Computed values

TlCeTeS (space group R3m) by r²SCAN+rVV10 -> average volume per atom 32.2 Å^3/atom
SbSeI (space group Pnma) by r²SCAN+rVV10 shifted to the HSE06 gap -> calculated E_onset − Eg 0.11 eV, photon energy at which the direct absorption coefficient reaches 10 μm⁻¹ 2.37 eV, α_dir(589 nm) 1.1 per μm, theoretical maximum power conversion efficiency of a 0.5 μm thick solar cell from direct absorption 19.5 %